DFT results

Formula	Symmetry	Theory	Remark	Highest-frequency Γ mode without LO–TO splitting [cm⁻¹]
HgZn4STe4	No. 160	DFT (PBEsol)	without LO-TO splitting	301